Simulation summary

## (110)-oriented Y4CN surface [Imma], film thickness 10.0 Å
PBEsol results
E_surf: 1.01 J/m²

## (110)-oriented In8Sn surface [I4/mmm], film thickness 6.8 Å
PET-OMAD-S (machine-learned potential) results
E_surf: 0.40 J/m²

## BaCaAg2Zn2 [P-3m1], (11-20) surface, 4.7 Å film
r²SCAN+SOC results
E_surf: 0.76 J/m²

## (100)-oriented YbGa2Al2 surface [I4/mmm], film thickness 4.1 Å
HSE06 results
remark: doubtful: it includes the strain energy of another functional's geometry
E_surf: 0.97 J/m²

## Ga3AlN2P2 [R3m], (11-20) surface, 7.0 Å film
r²SCAN+SOC results
remark: doubtful: it includes the strain energy of another functional's geometry
E_surf: 0.57 J/m²

## (010)-oriented Pb3SnSe2Te2 surface [Cm], film thickness 8.8 Å
HSE06 results
E_surf: 0.20 J/m²

## (001)-oriented Ru2Si surface [C2/m], film thickness 5.4 Å
r2SCAN results
E_surf: 2.61 J/m²

## FePtNi2 [I-4m2], (100) surface, 5.4 Å film
HSE06 results
remark: doubtful: it includes the strain energy of another functional's geometry
E_surf: 1.99 J/m²

## (110)-oriented Zr4Al surface [I4/m], film thickness 14.9 Å
PBEsol results
E_surf: 2.10 J/m²

## (10-10)-oriented Fe2Co2PtNi surface [P-3m1], film thickness 14.0 Å
r²SCAN+rVV10 results
remark: doubtful: it includes the strain energy of another functional's geometry
E_surf: 2.66 J/m²

## Pt8Sn [I4/mmm], (110) surface, 11.8 Å film
PBEsol results
E_surf: 2.22 J/m²

## (11-20)-oriented La2Cu2GeSn surface [P-6m2], film thickness 6.6 Å
PET-MAD-S 1.6 (machine-learned potential) results
E_surf: 1.28 J/m²

## (100)-oriented Mn3B4 surface [Immm], film thickness 4.4 Å
HSE06 results
remark: doubtful: it includes the strain energy of another functional's geometry
E_surf: 2.61 J/m²

## (010)-oriented Au2Zn3 surface [Fdd2], film thickness 13.2 Å
PBEsol results
E_surf: 1.06 J/m²

## (100)-oriented In2GaP2Sb surface [I-4m2], film thickness 4.2 Å
PBEsol results
E_surf: 0.48 J/m²

## (100)-oriented AgCu2Al2 surface [P4/mbm], film thickness 3.6 Å
EAM (force field) results
E_surf: 1.31 J/m²